Calculated properties

## PdAu2Sn2(001) (space group C2/c, monoclinic), 6.6 Å film
DFT-r2SCAN results
surface energy per unit area: 0.6 J m-2

## A15 Nb3Pb
r²SCAN+SOC results
theoretical energy gap: 0.0 eV
experiment: band gap 0 eV (A15, a metal, no gap)

## Pt10In5Ga (space group P2/m)
DFT-r2SCAN results
polycrystalline shear wave velocity: 1.583 km s⁻¹
Θ_D (elastic): 209.2 K

## Ca4Pt3(10-11) (space group R-3m, rhombohedral), 4.1 Å film
DFT-PBEsol results
work function: 2.2 eV